Relaxed structures from a DFT study of cyclo[CH(SiI)CHCHCHCH] adsorbed on Si-terminated Mo5Si3(110)

They can include metastable forms and reference structures, such as a clean host or a free molecule. Learned potentials proposed many of the starting structures, and made any amorphous part.

A slab (C5H5IMo30Si25), relaxed in rev-vdW-DF2 with the first 21 atoms held:
66
Lattice="10.0396 0 0 -0.743 10.012 0 0 0 25" pbc="T T F"
Si 9.141 0.834 6
Si 7.344 2.503 6
Si 5.547 4.172 6
Si 3.75 5.84 6
Si 1.953 7.509 6
Si 0.156 9.178 6
Mo 6.842 0.161 7.01
Mo 1.4 1.508 7.01
Mo 3.248 3.498 7.01
Mo 7.846 4.845 7.01
Mo -0.346 6.835 7.01
Mo 4.251 8.183 7.01
Si 4.121 0.834 7.129
Si 0.527 4.172 7.129
Si 6.973 7.509 7.129
Mo 8.93 2.409 8.058
Mo 5.758 2.597 8.058
Mo 5.335 5.746 8.058
Mo 2.164 5.935 8.058
Mo 1.741 9.083 8.058
Mo 8.61 9.272 8.058
Mo 4.997 0.01 9.426
Si 0.789 0.812 9.38
Si 7.474 0.827 9.377
Mo 3.249 1.662 9.43
Mo 1.403 3.347 9.428
Si 3.866 4.203 9.381
Si 7.204 4.184 9.388
Mo -0.355 4.988 9.431
Mo 7.854 6.691 9.421
Si 0.296 7.509 9.375
Si 3.592 7.49 9.374
Mo 6.086 8.323 9.411
Mo 8.944 2.44 10.726
Mo 5.745 2.565 10.739
Mo 8.598 9.252 10.745
Mo 5.369 5.76 10.764
Mo 2.149 5.896 10.813
Mo 1.727 9.117 10.789
Mo 6.84 0.14 11.724
Mo 1.409 1.571 11.721
Mo 3.243 3.422 11.698
Mo -0.395 6.807 11.747
Mo 4.312 8.203 11.663
Si 4.135 0.803 11.849
Si 0.538 4.188 11.848
Mo 7.862 4.833 11.759
Si 6.965 7.517 11.809
Si 9.133 0.865 12.733
Si 7.344 2.493 12.771
Si 5.54 4.12 12.767
Si 3.777 5.806 12.824
Si 2 7.57 12.76
Si 0.118 9.247 12.861
Si -0.53 7.302 14.18
C 3.185 6.042 14.676
C 2.231 7.277 14.657
H 2.683 8.18 15.092
H 2.633 3.898 15.205
C 2.299 4.937 15.159
H 4.084 6.178 15.303
C 0.92 6.854 15.366
C 1.081 5.368 15.527
I 7.452 7.656 15.569
H 0.287 4.728 15.92
H 0.76 7.364 16.333

A slab (C5H5IMo30Si25), relaxed in rev-vdW-DF2 with the first 21 atoms held:
66
Lattice="10.0396 0 0 -0.743 10.012 0 0 0 25" pbc="T T F"
Si 9.141 0.834 6
Si 7.344 2.503 6
Si 5.547 4.172 6
Si 3.75 5.84 6
Si 1.953 7.509 6
Si 0.156 9.178 6
Mo 6.842 0.161 7.01
Mo 1.4 1.508 7.01
Mo 3.248 3.498 7.01
Mo 7.846 4.845 7.01
Mo -0.346 6.835 7.01
Mo 4.251 8.183 7.01
Si 4.121 0.834 7.129
Si 0.527 4.172 7.129
Si 6.973 7.509 7.129
Mo 8.93 2.409 8.058
Mo 5.758 2.597 8.058
Mo 5.335 5.746 8.058
Mo 2.164 5.935 8.058
Mo 1.741 9.083 8.058
Mo 8.61 9.272 8.058
Mo 5.01 0.025 9.411
Si 0.751 0.848 9.359
Si 7.496 0.872 9.373
Mo 3.235 1.654 9.426
Si 3.868 4.144 9.411
Si 7.225 4.151 9.372
Mo -0.355 5.006 9.427
Mo 7.848 6.693 9.421
Si 0.263 7.526 9.371
Si 3.623 7.514 9.364
Mo 6.094 8.341 9.411
Mo 1.394 3.36 9.543
Mo 5.339 5.782 10.686
Mo 2.163 5.901 10.735
Mo 1.762 9.069 10.728
Mo 8.607 9.272 10.749
Mo 8.959 2.472 10.821
Mo 5.728 2.606 10.76
Mo 6.825 0.14 11.661
Mo 1.454 1.363 11.714
Mo 7.846 4.928 11.682
Mo -0.339 6.855 11.721
Mo 4.277 8.217 11.701
Si 4.149 0.822 11.808
Si 6.976 7.537 11.834
Mo 3.294 3.518 11.909
Si 0.46 4.294 11.946
Si 5.622 4.32 12.733
Si 3.791 5.915 12.749
Si 9.155 0.815 12.82
Si 7.268 2.526 12.784
Si 1.977 7.491 12.752
Si 0.199 9.133 12.802
Si 1.159 2.739 13.677
C 8.887 1.379 14.667
C 7.574 2.217 14.677
I 3.354 3.147 15.016
H 6.707 1.668 15.077
C -0.054 2.359 15.151
H 8.817 0.5 15.327
C 7.926 3.462 15.421
C 9.243 3.544 15.675
H 7.192 4.234 15.659
H 0.624 1.898 15.89
H -0.298 4.388 16.155

A slab (C5H5IMo30Si25), relaxed in rev-vdW-DF2 with the first 21 atoms held:
66
Lattice="10.0396 0 0 -0.743 10.012 0 0 0 25" pbc="T T F"
Si 9.141 0.834 6
Si 7.344 2.503 6
Si 5.547 4.172 6
Si 3.75 5.84 6
Si 1.953 7.509 6
Si 0.156 9.178 6
Mo 6.842 0.161 7.01
Mo 1.4 1.508 7.01
Mo 3.248 3.498 7.01
Mo 7.846 4.845 7.01
Mo -0.346 6.835 7.01
Mo 4.251 8.183 7.01
Si 4.121 0.834 7.129
Si 0.527 4.172 7.129
Si 6.973 7.509 7.129
Mo 8.93 2.409 8.058
Mo 5.758 2.597 8.058
Mo 5.335 5.746 8.058
Mo 2.164 5.935 8.058
Mo 1.741 9.083 8.058
Mo 8.61 9.272 8.058
Mo 4.998 0.011 9.424
Si 0.794 0.82 9.379
Si 7.463 0.839 9.376
Mo 3.252 1.661 9.432
Mo 1.408 3.35 9.42
Si 3.876 4.205 9.387
Si 7.211 4.2 9.428
Mo -0.36 4.988 9.436
Mo 7.853 6.691 9.431
Si 0.307 7.502 9.354
Si 3.609 7.478 9.387
Mo 6.079 8.323 9.407
Mo 8.935 2.435 10.735
Mo 5.762 2.591 10.742
Mo 8.575 9.27 10.722
Mo 5.381 5.743 10.796
Mo 2.152 5.902 10.825
Mo 1.75 9.089 10.755
Mo 6.816 0.141 11.723
Mo 1.397 1.51 11.725
Mo 3.246 3.42 11.705
Mo -0.375 6.902 11.678
Mo 4.225 8.185 11.717
Si 4.131 0.806 11.846
Si 0.561 4.154 11.812
Si 6.909 7.55 11.806
Mo 7.908 4.823 11.941
Si 9.129 0.834 12.75
Si 7.353 2.469 12.79
Si 5.528 4.118 12.787
Si 3.776 5.814 12.846
Si 0.102 9.192 12.751
Si 1.881 7.481 12.867
Si 9.044 5.996 13.914
C 3.092 5.817 14.688
C 1.862 6.78 14.68
C 2.514 4.485 15.024
H 3.124 3.583 15.098
C 0.614 5.905 15.066
C 1.179 4.526 15.193
H 0.559 3.657 15.427
H 3.908 6.139 15.355
I 7.394 7.22 15.448
H 1.994 7.612 15.388
H 0.205 6.244 16.035

A slab (C5H5IMo30Si25), relaxed in rev-vdW-DF2 with the first 21 atoms held:
66
Lattice="10.0396 0 0 -0.743 10.012 0 0 0 25" pbc="T T F"
Si 9.141 0.834 6
Si 7.344 2.503 6
Si 5.547 4.172 6
Si 3.75 5.84 6
Si 1.953 7.509 6
Si 0.156 9.178 6
Mo 6.842 0.161 7.01
Mo 1.4 1.508 7.01
Mo 3.248 3.498 7.01
Mo 7.846 4.845 7.01
Mo -0.346 6.835 7.01
Mo 4.251 8.183 7.01
Si 4.121 0.834 7.129
Si 0.527 4.172 7.129
Si 6.973 7.509 7.129
Mo 8.93 2.409 8.058
Mo 5.758 2.597 8.058
Mo 5.335 5.746 8.058
Mo 2.164 5.935 8.058
Mo 1.741 9.083 8.058
Mo 8.61 9.272 8.058
Mo 4.992 0.006 9.419
Si 0.766 0.85 9.379
Si 7.453 0.856 9.383
Mo 3.233 1.65 9.407
Si 3.89 4.192 9.368
Si 7.189 4.174 9.38
Mo -0.371 4.989 9.426
Mo 7.846 6.692 9.429
Si 0.287 7.498 9.369
Si 3.632 7.482 9.377
Mo 6.092 8.331 9.432
Mo 1.409 3.369 9.498
Mo 8.971 2.434 10.748
Mo 2.115 5.922 10.736
Mo 1.727 9.107 10.726
Mo 8.595 9.245 10.706
Mo 5.749 2.573 10.764
Mo 5.347 5.765 10.829
Mo 6.84 0.146 11.73
Mo 3.269 3.401 11.714
Mo 7.866 4.864 11.701
Mo -0.386 6.851 11.716
Mo 4.248 8.245 11.697
Si 4.138 0.815 11.808
Mo 1.452 1.471 11.778
Si 0.44 4.258 11.925
Si 6.957 7.502 11.86
Si 9.128 0.81 12.721
Si 1.959 7.569 12.735
Si 7.397 2.51 12.758
Si 5.579 4.136 12.839
Si 3.687 5.872 12.775
Si 0.126 9.162 12.782
Si 1.864 3.578 13.791
C 3.919 5.472 14.638
C 5.234 4.641 14.704
H 6.111 5.233 15.011
C 2.821 4.549 15.216
H 4.001 6.398 15.23
I 0.268 2.312 15.404
C 4.908 3.513 15.615
H 2.077 5.069 15.84
C 3.597 3.474 15.922
H 5.656 2.805 15.977
H 3.126 2.727 16.561

A slab (C5H5IMo30Si25), relaxed in rev-vdW-DF2 with the first 21 atoms held:
66
Lattice="10.0396 0 0 -0.743 10.012 0 0 0 25" pbc="T T F"
Si 9.141 0.834 6
Si 7.344 2.503 6
Si 5.547 4.172 6
Si 3.75 5.84 6
Si 1.953 7.509 6
Si 0.156 9.178 6
Mo 6.842 0.161 7.01
Mo 1.4 1.508 7.01
Mo 3.248 3.498 7.01
Mo 7.846 4.845 7.01
Mo -0.346 6.835 7.01
Mo 4.251 8.183 7.01
Si 4.121 0.834 7.129
Si 0.527 4.172 7.129
Si 6.973 7.509 7.129
Mo 8.93 2.409 8.058
Mo 5.758 2.597 8.058
Mo 5.335 5.746 8.058
Mo 2.164 5.935 8.058
Mo 1.741 9.083 8.058
Mo 8.61 9.272 8.058
Mo 4.999 0.024 9.411
Si 0.748 0.815 9.358
Si 7.498 0.843 9.374
Mo 3.227 1.655 9.417
Mo 1.391 3.347 9.424
Si 3.863 4.173 9.367
Si 7.244 4.167 9.413
Mo -0.364 4.989 9.438
Si 0.264 7.513 9.382
Si 3.616 7.512 9.366
Mo 6.076 8.341 9.411
Mo 7.843 6.694 9.514
Mo 5.732 2.575 10.704
Mo 5.345 5.74 10.737
Mo 2.156 5.923 10.73
Mo 1.768 9.089 10.733
Mo 8.916 2.446 10.81
Mo 8.586 9.263 10.773
Mo 1.393 1.567 11.641
Mo 6.738 0.156 11.664
Mo 3.205 3.483 11.707
Mo 4.226 8.184 11.706
Si 4.075 0.846 11.835
Si 0.509 4.186 11.832
Mo -0.254 6.862 11.775
Si 6.829 7.573 11.846
Mo 7.821 4.805 11.902
Si 5.466 4.101 12.742
Si 9.026 0.765 12.805
Si 7.22 2.409 12.801
Si 3.773 5.82 12.757
Si 2.006 7.445 12.805
Si 0.303 9.199 12.776
Si 8.325 7.425 13.668
C 9.437 0.158 14.601
C 0.179 9.892 14.607
H 1.55 0.781 14.664
I 7.873 5.192 14.911
C 8.153 8.785 15.064
H 9.157 0.919 15.356
H 7.124 8.798 15.45
C 0.366 8.908 15.711
C 9.231 8.323 16.016
H 1.331 8.685 16.167
H 9.082 7.539 16.758

A slab (C5H5IMo30Si25), relaxed in rev-vdW-DF2 with the first 21 atoms held:
66
Lattice="10.0396 0 0 -0.743 10.012 0 0 0 25" pbc="T T F"
Si 9.141 0.834 6
Si 7.344 2.503 6
Si 5.547 4.172 6
Si 3.75 5.84 6
Si 1.953 7.509 6
Si 0.156 9.178 6
Mo 6.842 0.161 7.01
Mo 1.4 1.508 7.01
Mo 3.248 3.498 7.01
Mo 7.846 4.845 7.01
Mo -0.346 6.835 7.01
Mo 4.251 8.183 7.01
Si 4.121 0.834 7.129
Si 0.527 4.172 7.129
Si 6.973 7.509 7.129
Mo 8.93 2.409 8.058
Mo 5.758 2.597 8.058
Mo 5.335 5.746 8.058
Mo 2.164 5.935 8.058
Mo 1.741 9.083 8.058
Mo 8.61 9.272 8.058
Mo 5.006 0.013 9.403
Si 0.774 0.828 9.388
Si 7.468 0.831 9.368
Mo 3.23 1.664 9.427
Si 3.839 4.187 9.41
Si 7.218 4.168 9.366
Mo -0.352 5.003 9.417
Mo 7.868 6.688 9.422
Si 0.292 7.506 9.412
Si 3.618 7.511 9.367
Mo 6.095 8.329 9.403
Mo 1.416 3.349 9.456
Mo 8.938 2.384 10.73
Mo 5.715 2.605 10.749
Mo 5.35 5.743 10.716
Mo 2.218 5.963 10.773
Mo 1.744 9.126 10.799
Mo 8.596 9.254 10.76
Mo 6.864 0.186 11.717
Si 0.43 4.151 11.733
Mo 7.826 4.84 11.697
Mo 4.367 8.251 11.668
Si 4.181 0.792 11.754
Mo 1.398 1.545 11.817
Mo -0.418 6.792 11.846
Si 6.977 7.507 11.775
Mo 3.253 3.425 11.891
Si 9.109 0.864 12.79
Si 7.339 2.519 12.767
Si 5.593 4.186 12.809
Si 2.188 7.657 12.785
Si 0.153 9.278 12.791
Si 4.051 6.042 12.93
Si 1.899 5.137 13.288
C 9.563 6.151 14.307
C 9.131 7.466 14.257
H 8.083 7.769 14.278
I 2.534 2.155 14.353
H 8.892 5.297 14.409
C 0.196 8.451 14.523
C 1.464 7.553 14.568
C 0.978 6.07 14.702
H 2.194 7.851 15.333
H 0.034 9.096 15.402
H 1.121 5.619 15.7
